ZrMn4P2 (P42/mnm) by r²SCAN -> ρ 6.71 g/cm^3, signed distance to the hull of all other phases (positive above) 39 meV/atom, E_coh 4.31 eV/atom, density of states at the Fermi energy 0.67 per eV per atom
GdAlF6 (Fm-3m) by r²SCAN -> ρ 3.81 g/cm^3, signed distance to the hull of all other phases (positive above) 63 meV/atom, E_coh 5.67 eV/atom